Calculated properties

ScSi (Cmcm, no. 63), point defect V_Sc by PBEsol + transition-state theory with r2SCAN vibrations (remark: the same calculation in r2SCAN missed its lab check on diffusion in compounds) → log₁₀ of the defect's own diffusivity parallel to b (cm²/s, not multiplied by defect concentration) at 300 °C -25.1
Mo5Si3 (I4/mcm, no. 140), point defect Mo_i by PBEsol + transition-state theory with r2SCAN vibrations (remark: the same calculation in r2SCAN missed its lab check on diffusion in compounds; its lowest form is Mo on Si's site plus Si interstitial) → log₁₀(D_d / cm² s⁻¹) of the defect itself at 300 °C, perpendicular to the c axis -13.5
Si surface vacancy on FeB-structured HfSi(001) with mixed Hf–Si termination, most stable termination, unreconstructed by r2SCAN + transition-state theory with r2SCAN vibrations (remark: this method missed its lab check on pure metals' adatoms; uses lower magnetic states in which it wasn't relaxed; this ideal face wouldn't be stable in equilibrium) → log10 D of the defect itself, not weighted by its concentration, in cm²/s at 300 °C along [010] -21.4, log10 of the surface-layer thickness–diffusivity product for mass transport (δD, cm^3 s^-1), 100 °C, along [010], at exact stoichiometry -61.8, log10 of the surface-layer thickness–diffusivity product for mass transport (δD, cm^3 s^-1), 300 °C, along [010], at exact stoichiometry -43.2, log10 of the surface-layer thickness–diffusivity product for mass transport (δD, cm^3 s^-1), 400 °C, along [010], at exact stoichiometry -38.1
Zr adatom on ZrSi(001) (CrB-type, Si/Zr-terminated), bulk-truncated surface by RPBE + transition-state theory with r2SCAN vibrations (remark: the same calculation in r2SCAN missed its lab check on pure metals' adatoms; its lowest form is Zr on Si's site plus Si adatom; this ideal face wouldn't be stable in equilibrium) → log10 D_defect (cm²/s) at 300 °C, ⊥ [100] -20.9, base-10 logarithm of the surface mass-transport coefficient δD in cm³ s⁻¹ across [100] at 100 °C, stoichiometric material -59.5, base-10 logarithm of the surface mass-transport coefficient δD in cm³ s⁻¹ across [100] at 300 °C, stoichiometric material -41.3, base-10 logarithm of the surface mass-transport coefficient δD in cm³ s⁻¹ across [100] at 400 °C, stoichiometric material -36.3
MoAl5 (R-3c, no. 167), point defect Al_i by PBEsol + transition-state theory with r2SCAN vibrations (remark: the same calculation in r2SCAN missed its lab check on diffusion in compounds) → log₁₀(D_d / cm² s⁻¹) of the defect itself at 300 °C, perpendicular to the c axis -4.1
AlZr3 (Pm-3m, no. 221), point defect V_Al by RPBE + transition-state theory with r2SCAN vibrations (remark: the same calculation in r2SCAN missed its lab check on diffusion in compounds) → log₁₀ of the defect's own diffusivity (cm²/s, not multiplied by defect concentration) at 300 °C -17.5
the Al vacancy on Al-terminated CsCl-type OsAl(100), ideal cut, lowest-energy termination by RPBE + transition-state theory with r2SCAN vibrations (remark: the same calculation in r2SCAN missed its lab check on pure metals' adatoms; uses lower magnetic states in which it wasn't relaxed) → decimal logarithm of the defect diffusivity in cm²/s at 300 °C -13.4, log10 surface mass diffusivity δD [cm³/s], stoichiometric crystal, 100 °C -39.5, log10 surface mass diffusivity δD [cm³/s], stoichiometric crystal, 300 °C -28.7, log10 surface mass diffusivity δD [cm³/s], stoichiometric crystal, 400 °C -25.7
NbAl3 (I4/mmm, no. 139), V_Al-V_Nb divacancy, Al3Ti-type structure by RPBE + transition-state theory with r2SCAN vibrations (remark: the same calculation in r2SCAN missed its lab check on diffusion in compounds; a lower path may exist) → log₁₀(D_d / cm² s⁻¹) of the defect itself at 300 °C, perpendicular to the c axis -23.1
surface Al vacancy on Al/Rh-terminated RhAl(110) (CsCl structure), bulk-truncated surface by PBEsol + transition-state theory with r2SCAN vibrations (remark: the same calculation in r2SCAN missed its lab check on pure metals' adatoms; a lower path may exist) → log10 D_defect (cm²/s) at 300 °C, ⊥ [001] -22.0, base-10 logarithm of the surface mass-transport coefficient δD in cm³ s⁻¹ across [001] at 100 °C, stoichiometric material -66.7, base-10 logarithm of the surface mass-transport coefficient δD in cm³ s⁻¹ across [001] at 300 °C, stoichiometric material -46.5, base-10 logarithm of the surface mass-transport coefficient δD in cm³ s⁻¹ across [001] at 400 °C, stoichiometric material -41.0
Al3Ru2 (I4/mmm, no. 139), complex of one Al atom on an Ru site and one Ru vacancy by RPBE + transition-state theory with r2SCAN vibrations (remark: the same calculation in r2SCAN missed its lab check on diffusion in compounds; uses lower magnetic states in which it wasn't relaxed) → base-10 logarithm of the c-axis defect diffusivity in cm²/s at 300 °C -26.1
Al3Ni5 (Cmmm, no. 65), complex of one Ni atom on an Al site and one Al vacancy, in the setting with a < b by PBEsol + transition-state theory with r2SCAN vibrations (remark: the same calculation in r2SCAN missed its lab check on diffusion in compounds; a lower path may exist; a lower form of the defect may exist) → log10 of the defect diffusion coefficient along the a axis in cm²/s at 300 °C -19.6
surface Al vacancy on Al/Ni-terminated NiAl(211) (CsCl structure), bulk-truncated surface by RPBE + transition-state theory with r2SCAN vibrations (remark: the same calculation in r2SCAN missed its lab check on pure metals' adatoms; a lower path may exist) → log10 D_defect (cm²/s) at 300 °C, ⊥ [01-1] -15.9, base-10 logarithm of the surface mass-transport coefficient δD in cm³ s⁻¹ across [01-1] at 100 °C, stoichiometric material -39.1, base-10 logarithm of the surface mass-transport coefficient δD in cm³ s⁻¹ across [01-1] at 300 °C, stoichiometric material -28.6, base-10 logarithm of the surface mass-transport coefficient δD in cm³ s⁻¹ across [01-1] at 400 °C, stoichiometric material -25.7
HfSi2 (Cmcm, no. 63), point defect V_Hf by PBEsol + transition-state theory with r2SCAN vibrations (remark: the same calculation in r2SCAN missed its lab check on diffusion in compounds; a lower path may exist) → base-10 logarithm of the c-axis defect diffusivity in cm²/s at 300 °C -47.5
HfAl3 (I4/mmm, no. 139), point defect V_Hf, Al3Ti-type structure by PBEsol + transition-state theory with r2SCAN vibrations (remark: the same calculation in r2SCAN missed its lab check on diffusion in compounds) → log₁₀(D_d / cm² s⁻¹) of the defect itself at 300 °C, perpendicular to the c axis -25.1
AlCu (C2/m, no. 12), point defect Cu_i, angle between the a and c axes of 125° by PBEsol + transition-state theory with r2SCAN vibrations (remark: the same calculation in r2SCAN missed its lab check on diffusion in compounds; the path runs obliquely to this direction) → log10 of the defect diffusion coefficient along the a axis in cm²/s at 300 °C -15.7
Pt2Si (I4/mmm, no. 139), point defect Pt_i by RPBE + transition-state theory with r2SCAN vibrations (remark: the same calculation in r2SCAN missed its lab check on diffusion in compounds) → base-10 logarithm of the c-axis defect diffusivity in cm²/s at 300 °C -7.6
Si monovacancy on the Pd termination of Fe2P-type Pd2Si(10-11), most stable termination, unreconstructed by RPBE + transition-state theory with r2SCAN vibrations (remark: the same calculation in r2SCAN missed its lab check on pure metals' adatoms; the vibrations may not be converged with the k-points; a lower path may exist; a lower form of the defect may exist; the crystal distorts easily, so it may depend on the cell; may be far off, as the crystal is nearly unstable) → log10 D of the defect itself, not weighted by its concentration, in cm²/s at 300 °C along [010] -13.1, log10 of the surface-layer thickness–diffusivity product for mass transport (δD, cm^3 s^-1), 100 °C, along [010], at exact stoichiometry -30.4, log10 of the surface-layer thickness–diffusivity product for mass transport (δD, cm^3 s^-1), 300 °C, along [010], at exact stoichiometry -22.6, log10 of the surface-layer thickness–diffusivity product for mass transport (δD, cm^3 s^-1), 400 °C, along [010], at exact stoichiometry -20.4
Ca monovacancy on the Ca termination of CrB-type CaSi(010), most stable termination, unreconstructed by r2SCAN + transition-state theory with r2SCAN vibrations (remark: this method missed its lab check on pure metals' adatoms; uses lower magnetic states in which it wasn't relaxed) → log10 D of the defect itself, not weighted by its concentration, in cm²/s at 300 °C along [001] -13.8, log10 of the surface-layer thickness–diffusivity product for mass transport (δD, cm^3 s^-1), 100 °C, along [001], at exact stoichiometry -39.4, log10 of the surface-layer thickness–diffusivity product for mass transport (δD, cm^3 s^-1), 300 °C, along [001], at exact stoichiometry -28.9, log10 of the surface-layer thickness–diffusivity product for mass transport (δD, cm^3 s^-1), 400 °C, along [001], at exact stoichiometry -26.0
the Si vacancy on Si-terminated ThSi2-type LaSi2(112), ideal cut, lowest-energy termination by RPBE + transition-state theory with r2SCAN vibrations (remark: the same calculation in r2SCAN missed its lab check on pure metals' adatoms; a lower path may exist; this ideal face wouldn't be stable in equilibrium) → log10 D of the defect itself, not weighted by its concentration, in cm²/s at 300 °C along [-110] -27.9, log10 of the surface-layer thickness–diffusivity product for mass transport (δD, cm^3 s^-1), 100 °C, along [-110], at exact stoichiometry -62.0, log10 of the surface-layer thickness–diffusivity product for mass transport (δD, cm^3 s^-1), 300 °C, along [-110], at exact stoichiometry -43.4, log10 of the surface-layer thickness–diffusivity product for mass transport (δD, cm^3 s^-1), 400 °C, along [-110], at exact stoichiometry -38.2
Mo3Al8 (C2/m, no. 12), complex of one Al atom on an Mo site and one Mo vacancy, angle between the a and c axes of 101° by RPBE + transition-state theory with r2SCAN vibrations (remark: the same calculation in r2SCAN missed its lab check on diffusion in compounds; a lower path may exist; uses lower magnetic states in which it wasn't relaxed) → log₁₀ of the defect's own diffusivity parallel to b (cm²/s, not multiplied by defect concentration) at 300 °C -33.6
Si adatom on Mo/Si-terminated A15 Mo3Si(211), most stable termination, unreconstructed by RPBE + transition-state theory with r2SCAN vibrations (remark: the same calculation in r2SCAN missed its lab check on pure metals' adatoms; a lower path may exist; this ideal face wouldn't be stable in equilibrium) → log10 D of the defect itself, not weighted by its concentration, in cm²/s at 300 °C along [01-1] -14.2
ScAl (Pm-3m), interstitial Al by RPBE + transition-state theory with r2SCAN vibrations (remark: the same calculation in r2SCAN missed its lab check on diffusion in compounds) → log₁₀ of the defect's own diffusivity (cm²/s, not multiplied by defect concentration) at 300 °C -9.0
surface vacancy on fcc Cu(111), bulk-truncated surface by RPBE + transition-state theory with r2SCAN vibrations (remark: the same calculation in r2SCAN missed its lab check on pure metals' adatoms) → decimal logarithm of the defect diffusivity in cm²/s at 300 °C -7.7, log10 of the surface mass-transfer diffusivity δD in cm³/s at 100 °C -27.7, log10 of the surface mass-transfer diffusivity δD in cm³/s at 300 °C -21.3, log10 of the surface mass-transfer diffusivity δD in cm³/s at 400 °C -19.6
YSi (Cmcm, no. 63), V_Y-V_Si divacancy by PBEsol + transition-state theory with r2SCAN vibrations (remark: the same calculation in r2SCAN missed its lab check on diffusion in compounds; a lower path may exist) → log₁₀ of the defect's own diffusivity parallel to b (cm²/s, not multiplied by defect concentration) at 300 °C -16.1